Computed values

According to r2SCAN+rVV10, Br2C18F10N2S2 [P2_1/c] has an average partial charge on carbon by Bader partitioning of 0.46 e, an average partial charge on nitrogen by Bader partitioning of -1.21 e, an average partial charge on sulfur by Bader partitioning of 0.40 e, an average partial charge on bromine by Bader partitioning of 0.04 e and an average partial charge on fluorine by Bader partitioning of -0.67 e.